{"compound": "gas-phase dissociative ionization e⁻ + ZnMe(NMe2) → Zn(NMe2) + CH3⁺ + 2 e⁻", "method": "CCSD(T)//ωB97X-D3(BJ)", "remark": "not checked against measurements", "thermochemical threshold at 0 K [eV]": 13.14}
{"compound": "monoclinic HfO2(001) on amorphous SiO2", "system": "O atom (bonded to 1 Si at 1.64 Å and 2 Hf at 2.00 to 2.35 Å; 3.4 Å from the defect's centre; at the interface) at an O vacancy (charge 0; 0.2 Å into the monoclinic HfO2 from the interface) in a stack", "method": "HSE06 ΔSCF", "remark": "atoms' shifts narrowly missed their lab check; one small model of the interface", "EB(O 1s) − mean EB(O 1s, interior of defect-free monoclinic HfO2) [eV]": 0.40}